Calculated properties

[ωB97M-V//r2SCAN+rVV10] a-HfO2 slab with 6.7 surface OH per nm², reaction [C4H7O2]* + Hf(NMe2)4 → NMe2* + [C4H7O2]Hf(NMe2)3* (Hf(NMe2)4 = tetrakis(dimethylamido)hafnium) at a full inhibitor layer of butanoic acid (bound by nPrCOOH + OH* → C4H7O2* + H2O; 5.0 per nm²), less one molecule per cell,, 1.19 nm² cell (remark: not checked against measurements; one patch of a glass that a learned potential made): energy of the adsorbed products relative to the separated reactants = 1.70 eV